r2SCAN+D4 run on Te₇SCl₂ (P1) finished: D_calc = 4.58 g/cm3, decomposition energy (negative if stable) = 71 meV per atom
r2SCAN run on lithium nitride (R3m) finished: D_calc = 1.69 g/cm3, decomposition energy (negative if stable) = 58 meV per atom, cohesion energy = 2.77 eV per atom; vs measured: Li3N (P6/mmm): density 1.28 g/cm³
r2SCAN run on In₄Rh₄La (I4/mmm) finished: D_calc = 9.55 g/cm3, cohesion energy = 4.50 eV per atom, density of states at the Fermi level = 0.48 per eV per atom
r2SCAN+U run on MnMg₂O₃ (C2/m) finished: D_calc = 4.24 g/cm3, decomposition energy (negative if stable) = 19 meV per atom
PBE run on Ta₃Sc₂C₅ (R-3m) finished: D_calc = 9.89 g/cm3, decomposition energy (negative if stable) = -17 meV per atom, cohesion energy = 7.88 eV per atom, density of states at the Fermi level = 0.23 per eV per atom
r2SCAN+rVV10 run on Zr₂AgTlSe₅ (P2₁/m) finished: D_calc = 6.07 g/cm3, decomposition energy (negative if stable) = 39 meV per atom, cohesion energy = 4.57 eV per atom
r2SCAN run on Al₂Ir₃Rh₃Ca₄ (P-6m2) finished: D_calc = 8.59 g/cm3, decomposition energy (negative if stable) = 46 meV per atom, cohesion energy = 5.07 eV per atom, density of states at the Fermi level = 0.51 per eV per atom
PBE run on tungsten disulphide (R3m) finished: D_calc = 6.26 g/cm3, decomposition energy (negative if stable) = -833 meV per atom, cohesion energy = 5.67 eV per atom; vs measured: WS2 (P63/mmc): cohesive energy 5.78 eV per atom; WS2 (molybdenite, P63/mmc): density 7.7325 g/cm³ (299 K, X-ray diffraction)
r2SCAN+U run on cobalt tetrafluoride (I4₁md) finished: D_calc = 4.12 g/cm3, decomposition energy (negative if stable) = 67 meV per atom
r2SCAN+U run on Cd2V2O7 (C2/m) finished: D_calc = 4.71 g/cm3, decomposition energy (negative if stable) = -41 meV per atom
r2SCAN+U run on MnKCl₄ (R-3) finished: D_calc = 2.39 g/cm3, decomposition energy (negative if stable) = 32 meV per atom
r2SCAN run on Bi₃AuAg₂Ba₃ (P-62m), NSP calculation finished: D_calc = 8.03 g/cm3, cohesion energy = 3.30 eV per atom, density of states at the Fermi level = 0.02 per eV per atom
r2SCAN run on LiNi3Fe2O8 (Cm) finished: D_calc = 5.13 g/cm3, cohesion energy = 4.81 eV per atom
r2SCAN+rVV10 run on La₂C₆Sb (P-3m1) finished: D_calc = 5.49 g/cm3, cohesion energy = 6.84 eV per atom, density of states at the Fermi level = 0.27 per eV per atom
r2SCAN+rVV10 run on Cs4Au3I13 (Im-3) finished: D_calc = 5.32 g/cm3, cohesion energy = 2.47 eV per atom
r2SCAN run on CuLaSrTlO₅ (Aem2) finished: D_calc = 7.56 g/cm3, decomposition energy (negative if stable) = 2 meV per atom, cohesion energy = 5.00 eV per atom